Calculated properties

crystal; symmetry; method; Debye characteristic temperature from elastic data [K]
PdNi3Co4; No. 187; EAM (force field); 379.3
BiBaLi; No. 194; PBEsol; 200.9
Sn2In3AlMn6Zr; No. 187; PET-OMat-S (machine-learned potential); 341.2
ordered Cd0.8Hg0.2O; No. 12; PBEsol; 274.8